## ordered Hf0.5Ti0.5VCN (P4/mmm), superlattice with 2/2 periodicity
SCAN results
remark: doubtful: it includes the strain energy of another functional's geometry
formation energy per atom: -1.1 eV atom⁻¹

## BiTeF (P6_3mc)
PBEsol results
formation energy per atom: -1.1 eV atom⁻¹

## TiNbCuRuAl4 (Pmm2), 1 + 1 superlattice
PBEsol results
formation energy per atom: -0.3 eV atom⁻¹

## Cd2EuAs2 (P-3m1)
MACE-MPA-0 (machine-learned potential) results
formation energy per atom: -0.6 eV atom⁻¹